{"formula": "Ga2I6 in the solid state", "case": "molecular crystal, space group P21/c, 2 formula units per primitive cell", "xc": "rev-vdW-DF2", "mean Ga-I bond length [Å]": 2.613, "shortest intermolecular I-I contact [Å]": 4.05}
{"formula": "amorphous Ga-Zn oxide (Ga:Zn = 1:1)", "case": "O atom (bonded to 2 Ga and 1 Zn; 1.71 Å from the defect) at interstitial H (charge +1; as a hydroxyl; nearest metals Ga at 2.2 Å, Zn at 2.4 Å, Zn at 2.5 Å, Zn at 2.6 Å and Ga at 2.7 Å)", "xc": "r2SCAN meta-GGA", "remark": "not checked against measurements; a learned potential made the glass; without the cell's charged background, about 0.2 eV higher per unit of positive charge; with the core hole its sign may differ", "initial-state O 1s binding-energy shift (relative to its element's mean in the defect-free film) [eV]": 0.60, "initial-state O 1s binding-energy shift (relative to the same atom without the defect) [eV]": 0.29}
{"formula": "Ni(Me-amd) adsorbed on Al/Ni-terminated NiAl(110) precovered with 4.3 CN per nm²", "case": "0.94 nm² cell, Me-amd: N,N'-dimethylacetamidinate", "xc": "r2SCAN+rVV10//rev-vdW-DF2", "remark": "the same calculation in rev-vdW-DF2 missed its lab check on clean surfaces; the surface itself rearranges; the search may have missed a lower arrangement of the layer", "formation energy (against Ni(s), CH4(g), NH3(g) and H2(g)) [eV]": 4.22, "change in adsorption energy from the clean surface (positive if weaker) [eV]": -0.36}
{"formula": "clean W(110) surface", "case": "bis(tert-butylimido)bis(dimethylamido)molybdenum adsorbed on a full inhibitor layer of 3-hexyne (bound by hexyne → C6H9* + ½ H2; 3.4 per nm²), 1.48 nm² cell, gas at 10 Pa", "xc": "transition-state theory on r2SCAN+rVV10", "remark": "not checked against measurements; with estimated vibrations", "log10 of the equilibrium fractional coverage by the intact molecule, ignoring reactions (250 °C)": -8.5}